According to PBEsol, As1 Au1 Sr2 (space group R-3m) has a compression modulus of 30 GPa.